Computed values

According to GGA-PBEsol, Cu₂RuV (space group P4/mmm, #123) (remark: without LO-TO splitting) has a top optical phonon of 267 cm⁻¹.